Task: estimate the ωB97M-V//ωB97X-D3(BJ) result for the gas-phase dissociation Co(C2Me2)(CO)2(NO) → Co(C2Me2)(CO)(NO) + CO (C2Me2: 2-butyne) (remark: not checked against measurements; spin-contaminated).
Answer: bond dissociation energy (BDE) at 0 K 0.51 eV

Task: estimate the PBE0-D3(BJ)//ωB97X-D3(BJ) result for the gas-phase dissociation Fe(iPr-amd)2 → Fe(iPr-amd) + iPr-amd (iPr-amd: N,N'-diisopropylacetamidinato) (remark: not checked against measurements; a ground state's spin is unsure).
Answer: bond dissociation energy (BDE) at 0 K 4.21 eV

Q: What does r2SCAN-D4//ωB97X-D3(BJ) give for the gas-phase dissociation Ti(OMe)4(OMe2) → Ti(OMe)3(OMe2) + OCH3 (remark: not checked against measurements)?
A: The bond dissociation energy (BDE) at 0 K is 4.11 eV.

Q: What does B2GP-PLYP-D3(BJ)//ωB97X-D3(BJ) give for the gas-phase dissociation MgH(NiPr2) → Mg(NiPr2) + H (remark: not checked against measurements)?
A: The bond dissociation energy (BDE) at 0 K is 2.94 eV.

Q: What does B2GP-PLYP-D3(BJ)//ωB97X-D3(BJ) give for the gas-phase dissociation Co(C2Me2)(CO)2(NO) → Co(CO)2(NO) + MeC≡CMe (C2Me2: 2-butyne) (remark: not checked against measurements)?
A: The bond dissociation energy (BDE) at 0 K is 1.15 eV.

Q: What does CCSD(T)//ωB97X-D3(BJ) give for the gas-phase dissociation CoI(CO)3 → CoI(CO)2 + CO (remark: not checked against measurements; some of this molecule's thresholds have a large triples correction; a ground state's spin is unsure)?
A: The bond dissociation energy (BDE) at 0 K is 1.11 eV.

Q: What does PBE0-D3(BJ)//ωB97X-D3(BJ) give for the gas-phase dissociation Ti(OMe)4(SMe2) → Ti(OMe)3(SMe2) + OCH3 (remark: not checked against measurements)?
A: The bond dissociation energy (BDE) at 0 K is 3.75 eV.

Q: What does ωB97M-V//ωB97X-D3(BJ) give for the gas-phase dissociation Ti(CH2tBu)Cl3 → Ti(CH2tBu)Cl2 + Cl (remark: not checked against measurements)?
A: The bond dissociation energy (BDE) at 0 K is 4.05 eV.

Task: estimate the CCSD(T)//ωB97X-D3(BJ) result for the gas-phase dissociation InCpMe2 → InMe2 + Cp (remark: not checked against measurements).
Answer: bond dissociation energy (BDE) at 0 K 2.66 eV

Q: What does PBE0-D3(BJ)//ωB97X-D3(BJ) give for the gas-phase dissociation Hf(iPr)(NMe2)3 → Hf(NMe2)3 + iPr (remark: not checked against measurements)?
A: The bond dissociation energy (BDE) at 0 K is 2.90 eV.

Q: What does ωB97M-V//ωB97X-D3(BJ) give for the gas-phase dissociation NbCl5(NHMe2) → NbCl5 + HNMe2 (remark: not checked against measurements)?
A: The bond dissociation energy (BDE) at 0 K is 1.22 eV.

Task: estimate the CCSD(T)//ωB97X-D3(BJ) result for the gas-phase dissociation SbMe2Ph → SbMe2 + Ph (remark: not checked against measurements).
Answer: bond dissociation energy (BDE) at 0 K 3.00 eV

Q: What does ωB97M-V//ωB97X-D3(BJ) give for the gas-phase dissociation MgH(NEt2) → MgH + NEt2 (remark: not checked against measurements)?
A: The bond dissociation energy (BDE) at 0 K is 3.09 eV.

Q: What does ωB97M-V//ωB97X-D3(BJ) give for the gas-phase dissociation VO(OEt)3 → V(OEt)3 + O (remark: not checked against measurements)?
A: The bond dissociation energy (BDE) at 0 K is 5.81 eV.